{"formula": "hafnium-doped anatase TiO2 (I41/amd), 3.12% Ti-site substitution, 9.1×10²⁰ cm⁻³", "case": "periodic dopants in the neutral charge state, lattice vectors of the r2SCAN-relaxed undoped host, spin-orbit effects omitted", "xc": "TASK on r2SCAN geometries", "remark": "not checked against measurements", "number of free charge carriers in the host bands per impurity atom": 0.00}
{"formula": "4H-SiC (P63mc) with Pb on 2.78% of the C sites (1.3×10²¹ cm⁻³)", "case": "periodic array of neutral dopants, site beside 4 Si (hexagonal), at the undoped r2SCAN lattice, site symmetry 3m, no spin-orbit coupling", "xc": "TASK on r2SCAN geometries", "remark": "not checked against measurements; another form is close in energy, and other methods may prefer it", "number of free charge carriers in the host bands per impurity atom": 0.00}
{"formula": "GaAs (F-43m) with 6.25% of the Ga atoms replaced by Hf (1.4×10²¹ cm⁻³)", "case": "periodic dopants in the neutral charge state, lattice vectors of the r2SCAN-relaxed undoped host, spin-orbit effects omitted", "xc": "HSE06 on r2SCAN geometries", "remark": "not checked against measurements; one dopant per cell can't show mixed charge states", "number of free charge carriers in the host bands per impurity atom": 0.00}
{"formula": "P-3m1 HfS2 doped with 6.2×10^20 cm^-3 V on Hf sites (4.17% substitution)", "case": "layered bulk, periodic dopants (q = 0), undoped r2SCAN+rVV10 cell, w/o SOC", "xc": "LAK on r2SCAN+rVV10 geometries", "remark": "not checked against measurements; one dopant per cell can't show mixed charge states", "number of free charge carriers in the host bands per impurity atom": 0.00}
{"formula": "GaN (P63mc) with Al on 2.78% of the Ga sites (1.2×10²¹ cm⁻³)", "case": "periodic array of neutral dopants, at the undoped r2SCAN lattice, no spin-orbit coupling", "xc": "LAK on r2SCAN geometries", "remark": "not checked against measurements", "number of free charge carriers in the host bands per impurity atom": 0.00}
{"formula": "β-Ga2O3 (C2/m) with 4.17% Se occupancy of the Ga sublattice (N_Se = 1.6×10²¹ cm⁻³)", "case": "r2SCAN cell dimensions of the dopant-free crystal, periodic neutral dopants on 4-coordinate sites with O ligands, local point group m, spin-orbit effects excluded", "xc": "LAK on r2SCAN geometries", "remark": "not checked against measurements; another form is close in energy, and other methods may prefer it; one dopant per cell can't show mixed charge states", "number of free charge carriers in the host bands per impurity atom": 0.00}
{"formula": "GaSb (F-43m) with Sc on 3.12% of the Ga sites (5.5×10²⁰ cm⁻³)", "case": "periodic array of neutral dopants, at the undoped r2SCAN+rVV10 lattice, no spin-orbit coupling", "xc": "r2SCAN meta-GGA", "remark": "not checked against measurements", "number of free charge carriers in the host bands per impurity atom": 0.00}
{"formula": "bulk InP (F-43m) in which 1.56% of the indium sites are occupied by lead (impurity density 3.1×10²⁰ cm⁻³)", "case": "ordered doping with neutral centers, lattice parameters constrained to undoped r2SCAN+rVV10 values, excluding spin-orbit coupling", "xc": "r2SCAN meta-GGA", "remark": "not checked against measurements; one dopant per cell can't show mixed charge states", "number of free charge carriers in the host bands per impurity atom": 0.00}
{"formula": "bulk InP (F-43m) in which 1.56% of the indium sites are occupied by scandium (impurity density 3.1×10²⁰ cm⁻³)", "case": "ordered doping with neutral centers, lattice parameters constrained to undoped r2SCAN+rVV10 values, excluding spin-orbit coupling", "xc": "TASK on r2SCAN geometries", "remark": "not checked against measurements", "number of free charge carriers in the host bands per impurity atom": 0.00}
{"formula": "heavily beryllium-doped 4H-SiC (P6_3mc) with 1.56% carbon-site substitution (7.6×10²⁰ cm⁻³)", "case": "periodically repeated neutral dopants, k site coordinated by 4 Si, r2SCAN lattice constants of the pristine host, site symmetry 3m, no SOC", "xc": "HSE06 on r2SCAN geometries", "remark": "not checked against measurements; another form is close in energy, and other methods may prefer it; one dopant per cell can't show mixed charge states", "number of free charge carriers in the host bands per impurity atom": 0.00}
{"formula": "BP (F-43m) with O on 6.25% of the P sites (2.7×10²¹ cm⁻³)", "case": "periodic array of neutral dopants, at the undoped r2SCAN lattice, site symmetry 3m, no spin-orbit coupling", "xc": "HSE06 on r2SCAN geometries", "remark": "not checked against measurements; one dopant per cell can't show mixed charge states", "number of free charge carriers in the host bands per impurity atom": 0.00}
{"formula": "AlN (P63mc) with Y on 2.78% of the Al sites (1.3×10²¹ cm⁻³)", "case": "periodic array of neutral dopants, at the undoped r2SCAN lattice, no spin-orbit coupling", "xc": "HSE06 on r2SCAN geometries", "remark": "not checked against measurements", "number of free charge carriers in the host bands per impurity atom": 0.00, "calculated E_g (undoped host) [eV]": 5.582}